DFT results

HSE06 predicts that SrSbSe$_2$F (space group P4/nmm) (remark: without spin-orbit coupling) has a theoretical band gap of 0.14 eV. r2SCAN, for the best-conducting or the mean polarisation gives CaRuGe (space group P4/nmm) (remark: above a zero of ε1 at 0.45 eV that is too damped to count) an energy of the lowest plasmon for the best-conducting or the mean polarisation of 5.97 eV. r²SCAN predicts that Sc$_{10}$Ge$_3$Sb$_3$ (space group P$\bar{6}$2m) has a shear modulus of 58 GPa and a Young's modulus of 142 GPa. MPB, on r2SCAN with the gap of HSE06 gives K$_2$WO$_4$ (space group C2/m) a shortest wavelength at which a waveguide's dispersion is anomalous of 706 nm. r2SCAN0 predicts that Sr$_2$Si$_3$O$_8$ (space group P2$_1$/c) has an electronic permittivity of 2.48, a lowest optical vibration at Γ of 43 cm⁻¹ and a highest vibration at Γ, with the longitudinal shift of 1204 cm⁻¹. HSE06 gives Rb$_2$TiO$_3$ (space group Cmce) an electronic permittivity of 2.72, a lowest optical vibration at Γ of 41 cm⁻¹ and a highest vibration at Γ, with the longitudinal shift of 869 cm⁻¹. an optimally tuned hybrid gives CaMg$_2$P$_2$ (space group P$\bar{3}$m1) a theoretical band gap of 2.37 eV. PBEsol predicts that Hf4SiN3 (space group P63/mmc) has a magnetic moment of 0.00 μB per atom. Boltzmann equation in r2SCAN predicts that Dy$_2$TeS$_2$ (space group Immm) has a share of the lattice thermal conductivity that is tunnelling between modes at 300 K by the Boltzmann equation in r2SCAN of 1.70 %, a ratio of the best direction's lattice thermal conductivity to the worst's at 300 K by the Boltzmann equation in r2SCAN of 1.98, a lattice thermal conductivity in its worst direction at 300 K by the Boltzmann equation in r2SCAN of 2.88 W/(m K), a mean width of the phonons, as a share of their frequency, in r2SCAN at 300 K of 4.0 % and a mean lattice thermal conductivity at 300 K by the Boltzmann equation in r2SCAN of 4.52 W/(m K). r²SCAN gives Na$_2$GeTeO$_6$ (space group P$\bar{3}$1c) a lattice thermal conductivity along a at 300 K by the Boltzmann equation in r2SCAN of 10.62 W/(m K), a lattice thermal conductivity along b at 300 K by the Boltzmann equation in r2SCAN of 10.62 W/(m K), a lattice thermal conductivity along c at 300 K by the Boltzmann equation in r2SCAN of 3.21 W/(m K), a free path beyond which half of the heat is carried at 300 K by the Boltzmann equation in r2SCAN of 34.5 nm, a mean lattice thermal conductivity with one isotope of each element at 300 K by the Boltzmann equation in r2SCAN of 8.24 W/(m K) and a share of the heat-carrying phonons' scattering that is by four-phonon collisions at 300 K by the Boltzmann equation in r2SCAN of 7.2 %. r²SCAN gives ZnBe$_3$Se$_4$ (space group I$\bar{4}$2m) a theoretical band gap of 3.15 eV. r2SCAN+rVV10 predicts that iota-phase Ce$_7$O$_{12}$ has a bulk modulus of 150 GPa. r²SCAN gives Mn$_4$Fe$_3$Al (space group Fmmm) a density of 6.85 g/cm³, an energy above competing phases of 110 meV/atom, a cohesive energy of 3.80 eV/atom and a states at Fermi level of 0.60 per eV per atom. r²SCAN gives Ba3Sb2O (space group Pbam) a magnetic moment of 0.00 μB per atom. Boltzmann equation in r2SCAN, with Ca's mass set to 10 gives orthorhombic CaHfO$_3$ (space group Pnma) (temperature: 300, mass of: Ca, mass: 10.0) a mean lattice thermal conductivity at 300 K by the Boltzmann equation in r2SCAN, with one element's mass changed of 6.47 W/(m K), a lattice thermal conductivity in its best direction at 300 K by the Boltzmann equation in r2SCAN, with one element's mass changed of 7.06 W/(m K), a lattice thermal conductivity in its worst direction at 300 K by the Boltzmann equation in r2SCAN, with one element's mass changed of 5.90 W/(m K), a ratio of the best direction's lattice thermal conductivity to the worst's at 300 K by the Boltzmann equation in r2SCAN, with one element's mass changed of 1.20, a mean lattice thermal conductivity with one isotope of each element at 300 K by the Boltzmann equation in r2SCAN, with one element's mass changed of 6.51 W/(m K) and a mean width of the phonons, as a share of their frequency, at 300 K by the Boltzmann equation in r2SCAN, with one element's mass changed of 2.30 %. Measurements on ZrO2 (phase not stated) find a thermal conductivity of 2.09 W/(m K) (ceramic, 293 K, 3-10% porosity) and a thermal conductivity of 2 W/(m K) (typical value). r²SCAN gives rutile-type ZrO$_2$ a lattice thermal conductivity along a at 300 K by the Boltzmann equation in r2SCAN of 16.18 W/(m K), a lattice thermal conductivity along b at 300 K by the Boltzmann equation in r2SCAN of 16.18 W/(m K), a lattice thermal conductivity along c at 300 K by the Boltzmann equation in r2SCAN of 23.40 W/(m K), a free path beyond which half of the heat is carried at 300 K by the Boltzmann equation in r2SCAN of 32.5 nm, a mean lattice thermal conductivity with one isotope of each element at 300 K by the Boltzmann equation in r2SCAN of 18.86 W/(m K) and a share of the heat-carrying phonons' scattering that is by four-phonon collisions at 300 K by the Boltzmann equation in r2SCAN of 6.1 %.